Simulation summary

ferroelectric orthorhombic HfO₂, tantalum on the hafnium site, charge 0, spin 1/2, about C1 symmetry, nucleus: O with 2 Hf at 2.04 to 2.15 Å and 1 Ta at 2.10 Å, 2.1 Å from the atom with the most spin by HSE06 (remark: the electron may be partly the host's own) → ¹⁷O A-tensor eigenvalue of smallest magnitude -0.91 MHz, intermediate-magnitude principal value of the ¹⁷O hyperfine tensor 5.18 MHz, ¹⁷O A-tensor eigenvalue of largest magnitude 6.32 MHz, core-polarization contribution to the ¹⁷O isotropic hyperfine coupling constant -0.10 MHz
monoclinic ZrO2 in P21/c, Cl on O's site next to Sr on Zr's site, charge -2, spin 1/2, on the O site with 3 Zr at a mean 2.09 Å, about C1 symmetry, nucleus: Sr with 6 O at 2.28 to 2.52 Å and 1 Cl at 2.74 Å, part of the defect, 3.64 Å from the atom with the most spin by HSE06 → ⁸⁷Sr QCC (eQV_zz/h) 56.5 MHz, η_EFG 0.50, atomic spin population (Voronoi partitioning) 0.001 electrons, d contribution to the site's PAW-sphere spin magnetisation 0.001 electrons